compound  symmetry  case  method  remark  result
B<sub>3</sub>AlP<sub>2</sub>Sb<sub>2</sub>  P3m1  -  r2SCAN  -  density 4.425 g/cm³; mean distance to the nearest neighbour 2.163 Å; lattice constant a 3.617 Å; lattice constant c 12.09 Å; mean distance from the B site to its 4 nearest neighbours 2.208 Å
zinc molybdenum nitride (Zn<sub>3</sub>MoN<sub>4</sub>)  I-42m  -  r2SCAN  -  formation energy -0.34 eV per atom
Mg-Au-Zn compound Mg<sub>3</sub>Au<sub>4</sub>Zn  P4/mmm  -  LDA  -  density of states within about 0.2 eV of the Fermi level 0.278 states/eV per atom
Ag-Zn compound Ag<sub>2</sub>Zn<sub>3</sub>  P-3m1  -  HSE06  without LO-TO splitting  highest zone-center phonon frequency 190 cm⁻¹
GaAgC<sub>4</sub>P<sub>2</sub>N<sub>2</sub>  Cmm2  -  r2SCAN  without LO-TO splitting  highest zone-center phonon frequency 2285 cm⁻¹
Ta-Ru-Cu compound Ta<sub>3</sub>Ru<sub>4</sub>Cu  Pmmm  uniaxial strain ∥ [001]: +1.5%  rev-vdW-DF2  -  density of states within about 0.2 eV of the Fermi level 0.345 states/eV per atom
Zn<sub>2</sub>Rb<sub>2</sub>OSe<sub>2</sub>  C2/m  uniaxial strain ∥ [100]: +2%  PET-OMat-S+D3(BJ) (machine-learned potential)  -  volume 24.0 Å³ per atom
SiC  Imm2  ε<sub>biax</sub> = +1.6% in the (100) plane, all other strains zero  Tersoff (force field)  -  energy relative to the unstrained cell 10.70 meV/atom; mean in-plane stress, positive in tension 9.128 GPa